underdense amorphous InGaZnO4 of density 5.53 g/cm³, O atom (bonded to 3 In and 1 Zn; 3.19 Å from the defect) at an O vacancy holding one H (charge +1; as H on metal; the missing O was bonded to 1 In, 1 Ga and 1 Zn; nearest metals Zn at 1.9 Å, In at 2.1 Å, Ga at 2.7 Å, Zn at 3.4 Å and Zn at 3.4 Å) | LAK on r²SCAN geometries (remark: such values missed their lab check; a learned potential made the glass; includes a lasting rearrangement of the glass) | C_Q(¹⁷O) 1.39 MHz
amorphous In-Ga-Zn-O (In:Ga:Zn = 3:1:1), Ga atom (bonded to 4 O at 1.83 to 1.89 Å) (the higher in coupling of 2 such), melt-quench model no. 1, without defects | LAK on r²SCAN geometries (remark: such values missed their lab check; a learned potential made the glass) | ⁷¹Ga quadrupole coupling C_Q (eQV_zz/h) 22.3 MHz
alpha-quartz SiO2, substitutional platinum impurity at the silicon site, charge 0, spin 1, about C2 symmetry, nucleus: Si with 4 O at 1.60 to 1.62 Å, 3.3 Å from the atom with the most spin, mean of 2 alike | PBEsol on HSE06 geometries | Voronoi atomic spin population ρ 0.006 electrons
m-phase HfO2 (P21/c) containing gadolinium at 3.12% and niobium at 3.12% of all cations, no applied stress, one SQS realization with cell contents Hf30GdNbO64 | HSE06 on r²SCAN+rVV10 geometries (remark: not checked against measurements) | energy difference from the polar Pca2_1 phase, E − E(Pca2_1) -63.4 meV per formula unit
monoclinic P21/c Hf0.5Zr0.5O2 with 6.25% cation-site Lu doping and 1.56% of O sites vacant for charge compensation, film constrained in plane to the (111) net of the polar phase, biaxially strained by 0%, own lowest-energy orientation, alloy modeled by one Hf15Zr15Lu2O63 SQS | r²SCAN+rVV10 (remark: not checked against measurements; the monoclinic phase is strongly distorted) | ⟨ε^S⟩, static relative permittivity 25.8 | clamped static ε⊥, with the long axis at approx. 55° and the twofold axis at approx. 55° to the film normal and the normal within its acute angle 23.1 | average high-frequency dielectric constant ε∞ 4.66 | smallest principal value of εr^S (static) 16.6 | median principal value of the static relative permittivity tensor, constant strain 24.0 | highest principal static relative permittivity at constant strain 36.8
bare TiN(100) surface, ordered monolayer of the phosphonic acid C8H19O3P (R-PO(OH)2 → RPO3H* + ½ H2, R = octyl), areal density 4.48 nm⁻², 2-molecule supercell | BEEF-vdW on rev-vdW-DF2 geometries (remark: not checked against measurements) | grafting energy per molecule from the vapour onto the ungrafted surface (favourable when negative) -3.10 eV | surface work function prior to functionalisation 3.14 eV
gas-phase ion-pair formation e⁻ + GeEtCl3 → GeCl3⁻ + C2H5⁺ + e⁻ | ωB97M-V//ωB97X-D3(BJ) (remark: not checked against measurements) | Eth (thermochemical, 0 K) 7.36 eV
nitrogen in-diffusion at W(110), N coverage 5.3 nm⁻² (3 per cell), least strongly bound atom, lowest-energy subsurface site at depth ≤ 2.15 Å → lowest-energy site at depth 2.15–4.3 Å, others stay on the surface | BEEF-vdW on rescaled rev-vdW-DF2 geometries (remark: not checked against measurements) | overall activation energy (no ZPE) 2.09 eV